amorphous Si28B6P4O75 (BPSG, 3 B : 2 P : 14 Si), reaction P=O + NH3 → P(NH2)-OH of one molecule with one P=O bond, at one 1.45 Å bond picked as typical, with the attacked P bonded to O at 1.45, O at 1.56, O at 1.56 and O at 1.58 Å, and the double bond's O to 1 P, with the molecule beside it, before it reacts
functional: r2SCAN+rVV10
remark: the glass is a bond-switching model; other bonds change too
distance from the attacked P to the double bond's O: 1.46 Å
distance from the molecule-derived N to the attacked P site: 3.27 Å
N(molecule)–H(transferred) distance: 1.02 Å
distance from the double bond's O to the transferred H: 2.71 Å